First-principles data

According to SevenNet-l3i5+D3(BJ) (machine-learned potential), In2Se2S3 [#12] (remark: doubtful: the cell and its end members may not have kept one structure) has a mixing enthalpy with respect to C2/m In2Se5 and C2/m In2S5 of -9.556 meV atom⁻¹.
According to rev-vdW-DF2, In2SeS4 [#12] (remark: doubtful: the cell and its end members may not have kept one structure) has a mixing enthalpy with respect to C2/m In2Se5 and C2/m In2S5 of -56.53 meV atom⁻¹.